DFT results

Task: estimate the RPBE result for C interstitial at the asymmetric 22° (10 9̄ 1̄ 7)/(5 1̄1 6 7) grain boundary in hcp Ru (site 85 of 101, sorted from most to least stable with an ML potential, 0.84 solute atoms nm⁻²) (remark: not checked against measurements).
Answer: segregation energy from its most stable site in bulk Ru (negative if bound) 0.04 eV